orthorhombic NH4Al(CO3)(OH)2 (space group Pnma, No. 62) was studied in r2SCAN+rVV10 (remark: without LO-TO splitting), where its highest zone-center phonon frequency equals 3590 cm⁻¹.